DFT results

orthorhombic copper barium tin selenide [Ama2, #40], (031) face by DFT (r2SCAN) (remark: may be polar) => surface formation energy 0.42 J/m2
Ag3Al [R3], (3-2-12) surface by DFT (r2SCAN) => surface formation energy 1.17 J/m2
monoclinic InTe₅ [Cm, #8], (111) face by r²SCAN+rVV10 (remark: perhaps lowered by a distortion) => surface formation energy 0.29 J/m2
hexagonal Zr₅CSb₃ [P6₃/mcm, #193], (213̄0) face by DFT (r2SCAN) => surface formation energy 1.20 J/m2
BaAu2SiSe4 [C2221], (011) surface by r²SCAN+rVV10 => surface formation energy 0.36 J/m2
orthorhombic V₂B₃ [Cmcm, #63], (170) face by DFT (r2SCAN) => surface formation energy 3.01 J/m2
trigonal TlFeMo₂O₈ [P3̄m1, #164], (0001) face by DFT (r2SCAN) (remark: may be polar) => surface formation energy 0.51 J/m2
triclinic Li₂Ni₅O₉ [P1, #1], (111̄) face by DFT (r2SCAN) (remark: may be polar) => surface formation energy 1.05 J/m2
Pd6Ag2P [Fm-3m], (100) surface by DFT (r2SCAN) => surface formation energy 1.36 J/m2
HoRh3Ge7 [R-3c], (02-21) surface by r²SCAN+rVV10 => surface formation energy 1.49 J/m2
orthorhombic Tb₆Ni₂Hg [Immm, #71], (100) face, no spin by DFT (r2SCAN) => surface formation energy 1.08 J/m2
orthorhombic TaWB [Cmcm, #63], (041) face by DFT (r2SCAN) => surface formation energy 3.70 J/m2
bridgmanite (MgSiO3) [Pnma], (001) surface by DFT (r2SCAN) => surface formation energy 1.09 J/m2
rhombohedral Ta₂W₅ [R3̄m, #166], (101̄4) face by DFT (r2SCAN) => surface formation energy 3.65 J/m2
trigonal Mg₃SeS₂ [P3̄m1, #164], (011̄2) face by r²SCAN+rVV10 => surface formation energy 0.58 J/m2
orthorhombic Tl₃AlCl₆ [Cmc2₁, #36], (001) face by r²SCAN+rVV10 => surface formation energy 0.16 J/m2
hexagonal V₂PtC [P6₃/mmc, #194], (101̄0) face by DFT (r2SCAN) => surface formation energy 2.32 J/m2
monoclinic ordered Sr₀.₅Ca₀.₅O₂ [C2/m, #12], (100) face by DFT (r2SCAN) => surface formation energy 0.27 J/m2
AgZnGaS3 [I-42d], (110) surface by DFT (r2SCAN) => surface formation energy 0.46 J/m2
rhombohedral Mg₃Rh₄Sb [R3̄m, #166], (112̄0) face by DFT (r2SCAN) => surface formation energy 1.63 J/m2
TlIn2GaSe4 [I222], (010) surface by r²SCAN+rVV10 => surface formation energy 0.32 J/m2
cubic MnNi₆As [Fm3̄m, #225], (331) face by r²SCAN+rVV10 => surface formation energy 2.31 J/m2
Mg13Ir3 [R-3c], (11-20) surface by DFT (r2SCAN) => surface formation energy 1.00 J/m2
orthorhombic BaGe₆N₈ [Imm2, #44], (310) face by DFT (r2SCAN) => surface formation energy 1.75 J/m2
rhombohedral Bi₃MgO₆ [R3̄, #148], (112̄0) face by DFT (r2SCAN) => surface formation energy 0.19 J/m2
hexagonal TbPt₂Cu₃ [P6/mmm, #191], (213̄0) face by DFT (r2SCAN) => surface formation energy 1.71 J/m2
triclinic BiInTa₂O₈ [P1̄, #2], (001) face by DFT (r2SCAN) => surface formation energy 0.77 J/m2
monoclinic AgCuIn₂Te₂Se₂ [C2, #5], (121̄) face by r²SCAN+rVV10 => surface formation energy 0.48 J/m2
tetragonal Nb₈V [I4/mmm, #139], (107) face by DFT (r2SCAN) => surface formation energy 2.29 J/m2
orthorhombic CuTaS₃ [Pnma, #62], (001) face by DFT (r2SCAN) => surface formation energy 0.18 J/m2
RbK2TbV2O8 [P-3m1], (0001) surface by DFT (r2SCAN) => surface formation energy 0.40 J/m2
trigonal ordered Ga₀.₅Al₀.₅N [P3m1, #156], (011̄3) face by DFT (r2SCAN) => surface formation energy 2.73 J/m2